4H-SiC (P63mc), Be on Si's site next to Ti on Si's site, on the hexagonal site of Si and the quasi-cubic site of Si, net spin 1 μB at charge -1 and 0 μB at charge -2 / HSE06 + one-dimensional multiphonon theory (remark: the carrier changes its orbital on the way; such values missed their lab check badly, and real capture can be far faster) / direct multiphonon electron capture cross-section at 300 K, charge state -1 1.9e-22 cm² / direct multiphonon electron capture cross-section at 150 K, charge state -1 1.7e-23 cm² / direct multiphonon electron capture cross-section at 450 K, charge state -1 1.4e-21 cm² / electron capture coefficient Cn at 300 K by direct multiphonon capture, initial charge state -1 3.7e-15 cm³/s / activation energy of the electron capture cross-section near 300 K, charge state -1 0.12 eV
beta-Si₃N₄, Si-site Hf neighboring a vacancy on the N sublattice, N sublattice position coordinated by 3 Si atoms, mean separation 1.73 Å, total spin magnetization 0 μB (charge state -1), 1 μB (charge state -2), metastable state of the -2 defect / r2SCAN + one-dimensional multiphonon theory with HSE06 coupling (remark: other routes probably dominate; such values missed their lab check badly, and real capture can be far faster) / direct multiphonon electron capture cross-section at 300 K, charge state -1 2.4e-21 cm²
baddeleyite-type HfO₂, O-site C neighboring Hf-site Sn, O sublattice position coordinated by 3 Hf atoms, mean separation 2.08 Å, total spin magnetization 2 μB (charge state 0), 1 μB (charge state -1), metastable state of the -1 defect / DD-r2SCAN + one-dimensional multiphonon theory with HSE06 coupling (remark: one charge is never the lowest (negative U); the spin is unsure; such values missed their lab check badly, and real capture can be far faster) / direct multiphonon electron capture cross-section at 300 K, charge state 0 9.1e-24 cm²
β-Ga₂O₃ (#12), Ga-site Hf neighboring a vacancy on the O sublattice, Ga site: 6-fold O coordination, mean distance 2.00 Å, O site: 3-fold Ga coordination, mean distance 1.87 Å, net moment 1 μB (q = +2) and 0 μB (q = +1), metastable geometry for q = +2 / HSE06 + one-dimensional multiphonon theory (remark: one charge is never the lowest (negative U); the pair isn't bound at some charges; the host also self-traps holes; the repulsion is overstated; such values missed their lab check badly, and real capture can be far faster) / hole capture cross section by direct multiphonon emission at 300 K for the defect in charge state +1 2.8e-20 cm² / hole capture cross section by direct multiphonon emission at 150 K for the defect in charge state +1 9.1e-22 cm² / hole capture cross section by direct multiphonon emission at 450 K for the defect in charge state +1 1.3e-19 cm² / direct multiphonon rate coefficient for hole capture at T = 300 K into the defect with initial charge q = +1 1.7e-13 cm³/s / thermal activation energy of σp near 300 K, hole capture by the defect in charge state +1 0.11 eV